Calculated properties

C5H4N4O (P21/c) by r2SCAN+rVV10 => number of electrons in occupied 2p states per N atom 3.2, occupied N 2p band center relative to the valence band maximum -4.37 eV
Mn3PdS6 (R-3) by DFT (r2SCAN) => rigidity modulus 26.0 GPa, modulus of elasticity in tension 67.9 GPa, Poisson coefficient 0.30, calculated density 4.28 g/cm³, bulk modulus under hydrostatic loading 57.6 GPa, A^U 0.97
Ti5AlPb2 (I4/mcm) by DFT (r2SCAN) => slope of ln(magnetic moment) vs. ln(volume) 2.35, bulk modulus under hydrostatic loading 105 GPa
Ni3Fe(PO4)4 (Pm) by hybrid DFT (HSE06) => theoretical bandgap 0.49 eV
CoTa3(PO4)6 (P1) by hybrid DFT (HSE06) => theoretical bandgap 3.34 eV
Ag2SbTe3 (Immm) by r2SCAN+rVV10 => real permittivity ε′ at 633 nm 2.2, imaginary part of the relative permittivity at 633 nm 23
ordered Mg0.5Zn0.5TiPt2 (R-3m) by DFT (r2SCAN) => Drude plasma frequency 5.15 eV, square root of the mean-square Fermi velocity 5.00 ×10⁵ m/s, ρλ 9.48 ×10⁻¹⁶ Ω m², minimum plasma energy ħω_p 5.12 eV, largest intraband plasma frequency 5.17 eV, ρλ along the most favorable axis 9.43 ×10⁻¹⁶ Ω m²
FeOSe (P21/c) by DFT (r2SCAN) => B0 92 GPa
Na2GaPuBr6 (R3) by r2SCAN+rVV10 => net spin moment 0.50 μ_B/atom
Ni4Zn5Ga (C2/m) by DFT (r2SCAN) => interband part of Im ε(ω) at a photon energy of 3 eV 9.9, interband part of Im ε(ω) at a photon energy of 5 eV 6.5
HgVSbI6 (P312) by r2SCAN+U+rVV10 => mean atomic volume 37.7 Å3/atom
Ta4WC5 (R-3m) by DFT (r2SCAN) => R(450 nm) 38 %, R(550 nm) 63 %, R(633 nm) 71 %, R(650 nm) 73 %
AgSbOSe (P4/nmm) by DFT (r2SCAN) => effective mass of electrons in the (001) plane 0.18 m_e, electron effective mass along the c axis 0.28 m_e
Zn2MnPd2O8 (C2/m) by DFT (r2SCAN) => number of electrons in occupied 2p states per O atom 5.0, occupied O 2p band center relative to the valence band maximum -3.54 eV
ScNiRhGe3 (I4/mmm) by DFT (r2SCAN) => number of electrons in occupied 3d states per Sc atom 1.8, centre of gravity of the occupied Sc 3d states with respect to the Fermi energy -2.18 eV, number of electrons in occupied 3d states per Ni atom 8.9, centre of gravity of the occupied Ni 3d states with respect to the Fermi energy -2.72 eV, number of electrons in occupied 4d states per Rh atom 8.4, centre of gravity of the occupied Rh 4d states with respect to the Fermi energy -2.98 eV
K2Pr4O2Cl9 (P21/m) by r2SCAN+rVV10 => number of electrons in occupied 3p states per K atom 5.9, occupied K 3p band center relative to the valence band maximum -15.92 eV, number of electrons in occupied 5d states per Pr atom 1.4, occupied Pr 5d band center relative to the valence band maximum -5.99 eV, number of electrons in occupied 2p states per O atom 4.8, occupied O 2p band center relative to the valence band maximum -5.80 eV
Tutton salt Cs2Zn(SO4)2·6H2O by DFT (r2SCAN) => rigidity modulus 9.5 GPa, modulus of elasticity in tension 25.5 GPa, Poisson coefficient 0.34, calculated density 2.90 g/cm³, bulk modulus under hydrostatic loading 26.9 GPa, A^U 0.96; vs lab value: density 2.8753 g/cm³ (293 K)
NaBa3NbO6 (R-3c) by DFT (r2SCAN) => modulus of the barium nuclear quadrupole coupling e²Qq/h 70.8 MHz, position of the highest-frequency peak in the barium NQR spectrum 37.4 MHz, Vzz at the Nb nucleus -0.171 ×10²¹ V/m², Nb-site field-gradient asymmetry parameter 0.00, modulus of the niobium nuclear quadrupole coupling e²Qq/h 1.33 MHz, position of the highest-frequency peak in the niobium NQR spectrum 0.221 MHz
KLiGeCl4 (P21/m) by hybrid DFT (HSE06) => theoretical smallest direct band-gap energy Eg,dir 4.21 eV, theoretical band gap in the presence of spin-orbit coupling 4.21 eV
RbSc(SeO3)(SeO4) (R-3m) by DFT (r2SCAN) => mean atomic volume 16.7 Å3/atom
BaGeO3 (P-62m) by hybrid DFT (HSE06) => theoretical smallest direct band-gap energy Eg,dir 5.02 eV, theoretical band gap in the presence of spin-orbit coupling 5.01 eV
RbLiWO4 (Cc) by r2SCAN with spin–orbit coupling => spin splitting of the valence band 0.00 meV, conduction band spin-splitting energy 0.00 meV
PaSBr3 (C2/m) by r2SCAN+rVV10 => avg. Bader charge (Pa) 2.38 e, avg. Bader charge (S) -0.83 e, avg. Bader charge (Br) -0.52 e
ZrRh2Au (P4/mmm) by DFT (r2SCAN) => B0 210 GPa